r2SCAN+rVV10 run on hexagonal WCaN2 (10-10) surface [No. 194] finished: γ_surf = 2.46 J/m²
r2SCAN meta-GGA run on tetragonal AlYCaO4 (101) surface [No. 107] finished: γ_surf = 1.53 J/m²
r2SCAN meta-GGA run on orthorhombic TiHf3N2 (111) surface [No. 38] finished: γ_surf = 2.57 J/m²
r2SCAN meta-GGA run on monoclinic Co2SiP (101) surface [No. 14], NSP calculation finished: γ_surf = 2.00 J/m²
r2SCAN+rVV10 run on hexagonal Sc6Sb2N5 (0001) surface [No. 194] finished: γ_surf = 0.17 J/m²
r2SCAN meta-GGA run on orthorhombic PtRuFeGe (112) surface [No. 31] finished: γ_surf = 1.43 J/m²
r2SCAN meta-GGA run on monoclinic Be2ZnS3 (110) surface [No. 9] finished: γ_surf = 0.61 J/m²
r2SCAN+rVV10 run on Sr4Bi3 [I-43d], (100) surface finished: γ_surf = 0.60 J/m²
r2SCAN+rVV10 run on triclinic As15Te2S16Br15 (10-2) surface [No. 1] (remark: may be polar) finished: γ_surf = 0.23 J/m²
r2SCAN meta-GGA run on tetragonal Hg2Pd9Ca (118) surface [No. 139] finished: γ_surf = 1.24 J/m²
r2SCAN meta-GGA run on rhombohedral Be3B2O3N2 (11-20) surface [No. 160] finished: γ_surf = 1.83 J/m²
r2SCAN meta-GGA run on rhombohedral MgBe2P2O8 (21-31) surface [No. 146] finished: γ_surf = 0.99 J/m²
r2SCAN+rVV10 run on orthorhombic Al2InSb3 (021) surface [No. 21] (remark: may be polar) finished: γ_surf = 0.76 J/m²
r2SCAN meta-GGA run on rhombohedral BeMg15O16 (10-14) surface [No. 160] finished: γ_surf = 1.04 J/m²
r2SCAN+rVV10 run on cubic RuHfTe (100) surface [No. 216] finished: γ_surf = 1.96 J/m²
r2SCAN meta-GGA run on ZrFe3 [R-3m], (11-20) surface finished: γ_surf = 2.42 J/m²